HSE06 gives the Ba_Sc defect in rock-salt scandium monosulphide (Fm-3m, No. 225) (1 of 16 replaced) (remark: doubtful: it includes the strain energy of another functional's geometry) a substitution energy E_sub of 1.54 eV. PET-OMat-S (machine-learned potential) gives the Br_S defect in monoclinic arsenic(II) sulfide (C2/m, No. 12) (1 of 24 replaced) (remark: doubtful: it includes the strain energy of another functional's geometry) a substitution energy E_sub of 0.46 eV. N12 gives the Al_Fe defect in tetragonal Ta3W2Fe (P4/mmm, No. 123) (1 of 4 replaced) (remark: doubtful: it includes the strain energy of another functional's geometry) a substitution energy E_sub of 0.18 eV. HSE06 predicts that the Al_Ga defect in hexagonal Hf4AuGaN2 (P-6m2, No. 187) (1 of 4 replaced) has a substitution energy E_sub of 0.21 eV. HSE06 gives Pb substituting for V in K2H2VOF5 (C2/c) (1 in 4) a substitution energy E_sub of 5.54 eV. HSE06 predicts that the I_Te defect in rhombohedral KYTe2 (R-3m, No. 166) (1 of 14 replaced) has a substitution energy E_sub of 0.89 eV. r2SCAN+SOC gives the Ge_Si defect in BC8 elemental silicon (1 of 64 replaced) (remark: doubtful: it includes the strain energy of another functional's geometry) a substitution energy E_sub of 0.22 eV. HSE06 predicts that the In_Tl defect (site 1 of 2) in tetragonal Tl6SI4 (P4/mnc, No. 128) (1 of 24 replaced) has a substitution energy E_sub of 0.32 eV. MS0 gives the Ga_Sb defect in tetradymite-type Sb2SeTe2 (R-3m, No. 166) (1 of 14 replaced) (remark: doubtful: it includes the strain energy of another functional's geometry) a substitution energy E_sub of 0.03 eV. r2SCAN gives the I_Te defect (12-fold site) in keithconnite (Pd20Te7) (1 of 14 replaced) a substitution energy E_sub of 1.35 eV. OFR2 predicts that the Ag_Cu defect in hexagonal Hf3Cu2Zn3 (P-62m, No. 189) (1 of 6 replaced) (remark: doubtful: it includes the strain energy of another functional's geometry) has a substitution energy E_sub of 0.79 eV. MACE-MPA-0 (machine-learned potential) predicts that the Ba_Rb defect in tetragonal Cs4RbCuO2Se (P4/mmm, No. 123) (1 of 4 replaced) has a substitution energy E_sub of -0.87 eV.